crystal & symmetry & theory & remark & mixing energy relative to WSnTe$_4$ and WSnS$_4$ in the Cm structure [meV/atom] \\
\hline
W2Sn2TeS7 & P1 & HSEsol & doubtful: it includes the strain energy of another functional's geometry & -7.123 \\